Q: What does r2SCAN+U give for RbNiCl3 (rubidium nickel trichloride) in No. 194?
A: The E_f is -1.6 eV per atom.

Task: estimate the r²SCAN result for CaNi in No. 221.
Answer: E_f 0.1 eV per atom